{"compound": "BaZn2O3", "space_group": "Cmc21, orthorhombic", "system": "neutral vacancy on the O sublattice (V_O)", "method": "DFT-r2SCAN", "net magnetic moment of the vacancy supercell relative to the pristine supercell [μ_B]": 0.00}
{"compound": "SrHf3N4", "space_group": "P63/mmc", "system": "neutral N vacancy", "method": "DFT-r2SCAN", "net magnetic moment of the vacancy supercell relative to the pristine supercell [μ_B]": 0.00}
{"compound": "Ag2CdSiTe4", "space_group": "I-4, tetragonal", "system": "neutral vacancy on the Te sublattice (V_Te)", "method": "r²SCAN+rVV10", "net magnetic moment of the vacancy supercell relative to the pristine supercell [μ_B]": 0.00}
{"compound": "Pd4Cu3Ga2", "space_group": "I4/mmm, tetragonal", "system": "neutral vacancy on the Ga sublattice (V_Ga)", "method": "DFT-r2SCAN", "net magnetic moment of the vacancy supercell relative to the pristine supercell [μ_B]": 0.00}